Simulation summary

La2HfZrPt2 in Ibam by PET-MAD-S 1.6 (machine-learned potential) (remark: without LO-TO splitting) → highest zone-center phonon frequency 205 cm-1
W8Cr in I4/mmm by PET-OMat-S (machine-learned potential) (remark: without LO-TO splitting) → highest zone-center phonon frequency 253 cm-1
CaNi4Sn6 in I-42m by DFT (PBEsol) (remark: without LO-TO splitting) → highest zone-center phonon frequency 239 cm-1
K2CdSnS4 in C2 by DFT (PBEsol) (remark: without LO-TO splitting) → highest zone-center phonon frequency 345 cm-1
NbNi2Al in P63/mmc by DFT (PBEsol) (remark: without LO-TO splitting) → highest zone-center phonon frequency 389 cm-1
CaAg2SnS4 in I-42m by DFT (PBEsol) (remark: without LO-TO splitting) → highest zone-center phonon frequency 340 cm-1
Ta4Au in Fmmm by EAM (force field) (remark: doubtful: it relaxed to a cell whose proportions differ from the given one's by over 8%; without LO-TO splitting) → highest zone-center phonon frequency 162 cm-1
Mn6Co5Ge in Cmmm by DFT (PBEsol) (remark: without LO-TO splitting) → highest zone-center phonon frequency 316 cm-1
BeCN2 in I-4m2 by PET-MAD-S 1.6 (machine-learned potential) (remark: without LO-TO splitting) → highest zone-center phonon frequency 2152 cm-1
FePd2Ni5 in I4/mmm by EAM (force field) (remark: without LO-TO splitting) → highest zone-center phonon frequency 287 cm-1
SrPdNiZn in R3m by DFT (PBEsol) (remark: without LO-TO splitting) → highest zone-center phonon frequency 240 cm-1
FeNiCu2 in P4mm by PET-OMat-S (machine-learned potential) (remark: without LO-TO splitting) → highest zone-center phonon frequency 277 cm-1
LaYPdCu in F-43m by DFT (PBEsol) (remark: without LO-TO splitting) → highest zone-center phonon frequency 131 cm-1
Ta2MoPd in P4/mmm by PET-OMat-S (machine-learned potential) (remark: without LO-TO splitting) → highest zone-center phonon frequency 232 cm-1
Fe5Rh in C2/m by DFT (PBEsol) (remark: without LO-TO splitting) → highest zone-center phonon frequency 313 cm-1
CuIn2Sb2 in P2_1/c by DFT (PBEsol) (remark: without LO-TO splitting) → highest zone-center phonon frequency 178 cm-1
Sc3Rh4Zn in R-3m by DFT (PBEsol) (remark: without LO-TO splitting) → highest zone-center phonon frequency 275 cm-1
TiFe3Al2 in P4/mmm by DFT (PBEsol) (remark: without LO-TO splitting) → highest zone-center phonon frequency 360 cm-1
Ba2CaFeO6 in Fm-3m by DFT (PBEsol) (remark: without LO-TO splitting) → highest zone-center phonon frequency 700 cm-1
ScZrTi2P2 in I4mm by DFT (PBEsol) (remark: without LO-TO splitting) → highest zone-center phonon frequency 362 cm-1
Cs3CoH6 in Fm-3m by SevenNet-0+D3(BJ) (machine-learned potential) (remark: without LO-TO splitting) → highest zone-center phonon frequency 1767 cm-1
HfPt2 in I4/mmm by DFT (PBEsol) (remark: without LO-TO splitting) → highest zone-center phonon frequency 153 cm-1
Ba2Cu3Se2O2 in I4/mmm by MACE-MPA-0 (machine-learned potential) (remark: without LO-TO splitting) → highest zone-center phonon frequency 382 cm-1
NbRuNiAl in I-4m2 by DFT (PBEsol) (remark: without LO-TO splitting) → highest zone-center phonon frequency 340 cm-1